According to r2SCAN, LiPaF6 (#225) (gap: own, wavelength: 589, thickness: 500) has a birefringence at 589 nm of 0.000 and a Abbe number of 40.0.
At the r2SCAN level, CsAuO (#63) shows an electronic permittivity by r2SCAN of 3.77.
According to r2SCAN+rVV10, NaZrSe2 (R-3m) has a net magnetic moment of 0.00 μB per atom.
According to PBEsol with the coupling to phonons, CaIrSn2 (#63) has a Sommerfeld coefficient γ of 4.52 mJ/(mol K²).